Computed values

| compound | symmetry | system | functional | result |
|---|---|---|---|---|
| intermetallic Pd3NiSn6 | P2_1/c, No. 14 | neutral Sn self-interstitial, 40 atoms per supercell | optB88-vdW | electronic DOS in a window of about ±0.4 eV centered on the Fermi energy 0.405 states/eV per atom |
| strontium tin phosphide Sr2SnP2 | Cmc2_1, No. 36 | - | hybrid DFT (HSE06) | calculated band gap 1.08 eV |